With HSE06 hybrid DFT, we obtain for a substitutional lithium impurity at the hafnium site (LiHf) in tetragonal Co2HfSi2 (I4/mmm) (1 in every 5 substituted) (remark: doubtful: it includes the strain energy of another functional's geometry) a substitution energy of 2.31 eV.